{"compound": "FeSb₂ (010)", "space_group": "Pnnm, #58", "system": "film 12.9 angstroms in thickness", "method": "SevenNet-0 (machine-learned potential)", "surface energy [J/m2]": 0.9}
{"compound": "HfZr2N3", "space_group": "P-3m1", "system": "(10-10) surface, 8.3 Å film", "method": "GGA-PBEsol", "surface energy [J/m2]": 2.8}
{"compound": "MoGeSi (001)", "space_group": "Cmcm, #63", "system": "film 11.6 angstroms in thickness", "method": "PW91", "remark": "doubtful: it includes the strain energy of another functional's geometry", "surface energy [J/m2]": 1.8}
{"compound": "PtNiGeSi (100)", "space_group": "P2₁, #4", "system": "film 14.6 angstroms in thickness", "method": "r²SCAN", "remark": "doubtful: it includes the strain energy of another functional's geometry", "surface energy [J/m2]": 0.7}
{"compound": "HfWFe2", "space_group": "P4/mmm", "system": "(110) surface, 6.4 Å film", "method": "GGA-PBEsol", "surface energy [J/m2]": 2.4}
{"compound": "B2 PdCu (110)", "system": "film 12.8 angstroms in thickness", "method": "MACE-MPA-0 (machine-learned potential)", "surface energy [J/m2]": 1.3}
{"compound": "Zr₂CSe (112̄0)", "space_group": "R3̄m, #166", "system": "film 6.9 angstroms in thickness", "method": "PET-MAD-S 1.6 (machine-learned potential)", "surface energy [J/m2]": 2.0}
{"compound": "OsRuB₄ (110)", "space_group": "Pmm2, #25", "system": "film 7.3 angstroms in thickness", "method": "PET-OMat-S (machine-learned potential)", "surface energy [J/m2]": 1.8}
{"compound": "LiLaSb2", "space_group": "P4/nmm", "system": "(100) surface, 8.7 Å film", "method": "vdW-DF-cx", "remark": "doubtful: it includes the strain energy of another functional's geometry", "surface energy [J/m2]": 1.2}
{"compound": "Mn3Sn", "space_group": "P63/mmc", "system": "(0001) surface, 4.3 Å film", "method": "MACE-MPA-0 (machine-learned potential)", "surface energy [J/m2]": 1.1}
{"compound": "cubic BP (110)", "system": "film 8.0 angstroms in thickness", "method": "PET-MAD-S 1.6 (machine-learned potential)", "surface energy [J/m2]": 2.1}
{"compound": "ordered Cd₀.₄Zn₀.₆S₀.₈Te₀.₂ (112̄0)", "space_group": "R3m, #160", "system": "film 6.1 angstroms in thickness", "method": "GGA-PBE", "surface energy [J/m2]": 0.2}
{"compound": "GeSiN₂O (100)", "space_group": "P2₁, #4", "system": "film 4.8 angstroms in thickness", "method": "GGA-PBE", "surface energy [J/m2]": 1.6}
{"compound": "MgSn2Br6", "space_group": "P-31m", "system": "(10-10) surface, 18.5 Å film", "method": "GGA-PBEsol", "surface energy [J/m2]": 0.2}
{"compound": "TiN (001)", "system": "film 10.5 angstroms in thickness", "method": "WC", "remark": "doubtful: it includes the strain energy of another functional's geometry", "surface energy [J/m2]": 1.5}
{"compound": "chalcopyrite CuAlSe₂ (110)", "system": "film 5.9 angstroms in thickness", "method": "MACE-MPA-0 (machine-learned potential)", "surface energy [J/m2]": 0.3}